Task: estimate the SOGGA result for a neutral Sb vacancy in Ni9Zn2Sb in P4/mmm (48-atom cell, from the pure elements) (remark: doubtful: it includes the strain energy of another functional's geometry).
Answer: formation energy 3.62 eV

Task: estimate the r²SCAN result for the V_Pd× defect (11-fold site) in platinum palladium arsenide (PtPd₅As) in P4/mmm (28-atom supercell).
Answer: density of states within about 0.4 eV of the Fermi level 0.749 states/eV per atom

Task: estimate the HSE06 result for the Mg_Cu defect in CuLa₂LiO₂S₂ in P4̄m2 (1 of 4 replaced) (remark: doubtful: it includes the strain energy of another functional's geometry).
Answer: substitution energy 0.87 eV

Task: estimate the r²SCAN result for the Mn_V defect in L12 Co₃V (1 of 8 replaced) (remark: doubtful).
Answer: lattice constant a 3.526 Å and change in volume per atom 4.424 %